Computed values

DFT (r2SCAN) predicts that MgBaS₂ (Pnma, No. 62) has an E_f of -2.06 eV/atom.

SCAN gives TiHf₂CN₂ (I4/mmm, No. 139) an E_f of -1.73 eV/atom.

DFT-PBEsol predicts that OsBeGe (I4mm, No. 107) has an E_f of -0.22 eV/atom.

PET-OMat-S (machine-learned potential) gives TaHf₃CN₃ (P3m1, No. 156) an E_f of -1.37 eV/atom.

DFT (LDA) predicts that MoAs₂ (Cmc2₁, No. 36) (remark: doubtful: it includes the strain energy of another functional's geometry) has an E_f of -0.27 eV/atom.

MS0 gives Zr₂ScAg (P4mm, No. 99) an E_f of -0.14 eV/atom.

DFT (LDA) gives MgPtRhIn (F-43m) an E_f of -0.62 eV/atom.

hybrid DFT (HSE06) gives WIr2Ni (I4/mmm) an E_f of -0.25 eV/atom.

MS-B86bl predicts that Co₇Ge (Fm3̄m, No. 225) has an E_f of -0.09 eV/atom.

DFT (r2SCAN) predicts that Pt₉CoMn₂ (P3̄m1, No. 164) (remark: not the ground state) has an E_f of -0.38 eV/atom.

TM predicts that GaInAu₂O₄ (Pnnm, No. 58) (remark: doubtful: it includes the strain energy of another functional's geometry) has an E_f of -1.11 eV/atom.

r2SCAN+rVV10 gives Ga₂CuLiSe₄ (I4̄, No. 82) an E_f of -0.80 eV/atom.

hybrid DFT (HSE06) predicts that In₂Au₂Ba (I4/mmm, No. 139) has an E_f of -0.58 eV/atom.

rVV10 predicts that TlAuI₃Br (Cc, No. 9) has an E_f of -0.60 eV/atom.

MS-PBEl predicts that YRuP (P-62m) (remark: doubtful: it includes the strain energy of another functional's geometry) has an E_f of -1.09 eV/atom.

DFT (LDA) predicts that Mg₂Pb₂S₃Se (R3̄m, No. 166) (remark: doubtful: the cell isn't fully relaxed) has an E_f of -0.97 eV/atom.